With r²SCAN, we obtain for the point defect Cu_{Ge} in chalcopyrite zinc germanium phosphide in I-42d (1/8 substitution) a lattice constant a of 5.430 Å, a length of lattice vector c of 10.68 Å, a mean dopant-site bond length (CN = 4) of 2.258 Å and a relative change in volume per atom of -1.059 %.
Calculations on the point defect Ga_{In} in Ni3Au2In2 in R-3m (Ga doping level: 25%) with r²SCAN yield a lattice constant a of 4.280 Å, a length of lattice vector c of 20.25 Å, a mean dopant-site bond length (CN = 10) of 2.667 Å and a relative change in volume per atom of -2.696 %.
With PBEsol, we obtain for the point defect La_{Sr} in SrMgH4 in Cmc21 (1/8 substitution) a lattice constant a of 3.900 Å, a lattice parameter b of 13.10 Å, a length of lattice vector c of 5.610 Å, a mean dopant-site bond length (CN = 10) of 2.441 Å and a relative change in volume per atom of -0.841 %.
With r²SCAN, we obtain for Co2NiAl4 in R3m a lattice constant a of 2.714 Å, a length of lattice vector c of 41.91 Å, a density ρ of 5.302 g/cm³, a nearest-neighbor distance averaged over all atoms of 2.469 Å and a shortest interatomic contact of 2.444 Å.
Calculations on CsKPdH4 in I-4m2 with HSE06 yield a lattice constant a of 6.204 Å and a length of lattice vector c of 8.204 Å.
With r²SCAN, we obtain for the point defect Bi_{Ge} in YGeS in I4/mmm (1/10 substitution) a lattice constant a of 3.807 Å, a length of lattice vector c of 17.68 Å, a mean dopant-site bond length (CN = 4) of 2.878 Å and a relative change in volume per atom of 1.836 %.
Calculations on Cs substituting for K in KTaO3 in Pm-3m (14.3% Cs) with HSE06 yield a lattice constant a of 4.004 Å, a mean dopant-site bond length (CN = 12) of 2.876 Å and a relative change in volume per atom of 1.227 %.
With r²SCAN, we obtain for the point defect Al_{Sn} (site 3 of 3) in SrSn5Te6 in C2/m (1/15 substitution) (remark: doubtful: the cells may differ in a second way, such as a distortion that only some of them made, so their differences needn't come from the stated change) a lattice constant a of 7.882 Å, a lattice parameter b of 13.70 Å, a length of lattice vector c of 7.906 Å and a relative change in volume per atom of -0.396 %.
With r²SCAN, we obtain for the point defect Cr_{Mo} in Ba2NbMoO6 in Fm-3m (1/4 substitution) a lattice constant a of 8.168 Å, a mean dopant-site bond length (CN = 6) of 2.049 Å and a relative change in volume per atom of -1.381 %.
Calculations on Al substituting for Ge in SrAuCuGe2 in I-4m2 (1 in 10) with r²SCAN yield a lattice constant a of 4.379 Å, a length of lattice vector c of 10.42 Å, a mean dopant-site bond length (CN = 5) of 2.527 Å and a relative change in volume per atom of 0.000 %.
With r²SCAN, we obtain for Sc2FeAg in P4/mmm a lattice constant a of 3.143 Å and a length of lattice vector c of 7.046 Å.
With HSE06, we obtain for Se substituting for Cl (site 1 of 2) in CuGaCl2I2 in P1 (1 in 12) a lattice constant a of 6.329 Å, a lattice parameter b of 6.362 Å, a length of lattice vector c of 6.637 Å, a mean dopant-site bond length (CN = 2) of 2.322 Å and a relative change in volume per atom of -0.433 %.